1. Y2MnSe4 (I41/amd), In substituting for Mn, 1 in 4: DFT-PBEsol (remark: doubtful: the moment doesn't fit the electron count, so bands are partly filled on this k-mesh) net spin moment of the cell 14.89 μB, largest spin moment on one atom 4.273 μB
2. Y7Pd2Se2 (Imm2), v(Pd)⁰, 33-atom cell: DFT-r2SCAN mean outward shift of the defect site's first shell of neighbours -0.044 Å, largest shift of a host atom 0.147 Å
3. TaMn2S6 (C2/m), v(Mn)⁰, 27-atom cell: PBEsol+DMFT largest lasting moment of a d shell in the paramagnet 2.922 μB, largest instantaneous moment of a d shell 3.190 μB
4. NbTeSeI2 (C2/m), isolated sheet, 1 layer: TASK electron affinity 3.38 eV
5. Ti3NSe (Cmcm), (110) slab, 12.2 Å film: DFT (LDA) (remark: doubtful: it includes the strain energy of another functional's geometry) surface energy 2.04 J/m²
6. ZnSi2O5 (Cmcm): DFT-HSE06 computed band gap 5.57 eV
7. SrMg2Ti2O7 (Imm2), v(Ti)⁰, 24-atom cell, from the pure elements: AM05 (remark: doubtful: it includes the strain energy of another functional's geometry) formation energy 15.24 eV
8. KVS2O8 (R-3), F(O) (4-fold site), 1 in 32: DFT-HSE06 computed gap between filled and empty levels 0.120 eV, net spin moment of the cell 9 μB, largest spin moment on one atom 1.938 μB
9. Zr2AgAl (I4/mmm), (100) slab, 8.6 Å film: mBEEF work function 3.81 eV
10. Ti3PtO (I4/mcm), neutral Ti vacancy (14-fold site), 40-atom cell: r2SCAN-L density of states within about 0.4 eV of the Fermi level 0.870 states/eV per atom
11. Sc3MnAl3Si2 (P31m), v(Sc)⁰, 27-atom cell, from the pure elements: DFT-PBEsol (remark: not the ground state) formation energy 3.51 eV
12. CaSb2O4 (C2/m), isolated sheet, 1 layer: HSE06+D3(BJ) (remark: doubtful) mean electron effective mass 0.46 electron masses
13. ZrSi2C3 (Pmm2), Zr(i)⁰, 24-atom cell: DFT-r2SCAN largest shift of a host atom 1.537 Å
14. Mo2WPt6Ni3 (Cmmm): DFT-HSE06 density of states within about 0.4 eV of the Fermi level 0.771 states/eV per atom
15. hexagonal Gd2O3 (P-3m1): DFT-HSE06 computed widest gap near the Fermi level 5.227 eV, computed gap between filled and empty levels 5.227 eV, largest spin moment on one atom 6.921 μB [measured: Gd2O3 (Ia-3): band gap 5.3 eV (approximate)]
16. PdAuSb2 (P-3m1), (10-10) slab, 14.7 Å film: MS-B86bl work function 4.46 eV